compound, system, theory, remark, nuclear quadrupole coupling constant C_Q of ⁴⁷Ti [MHz], quadrupole asymmetry parameter
anatase (titanium(IV) oxide), "substitutional chromium on the titanium site, charge -1, spin 3/2, about D2d symmetry, nucleus: Ti with 6 O at 1.90 to 2.01 Å, 3.01 Å from the atom with the most spin, mean of 4 alike", HSE06, not checked against measurements, -6.57, 0.48